- an N vacancy with added F near the interface of pseudomorphic Al0.25Ga0.75N on GaN(0001), 1.6 Å into the Al0.25Ga0.75N from interface 2, the N face, (000-1), of GaN against Al0.25Ga0.75N: r2SCAN (remark: one site in one model; not checked against measurements) binding energy (positive if bound) relative to interstitial F 4.5 Å into the Al0.25Ga0.75N (Fermi level at the VBM of GaN) 6.82 eV, binding energy (positive if bound) relative to interstitial F 4.5 Å into the Al0.25Ga0.75N (Fermi level at mid-gap of GaN) 4.45 eV, binding energy (positive if bound) relative to interstitial F 4.5 Å into the Al0.25Ga0.75N (Fermi level at the CBM of GaN) 2.89 eV